Q: What does r²SCAN with HSE06 band edges give for zinc on the barium site in BaZn2(AsO4)2 in P21/c?
A: The unpaired electron number in the q = +1 state is 1, the unpaired electron number in the q = 0 state is 0.00 and the unpaired electron number in the q = -1 state is 1.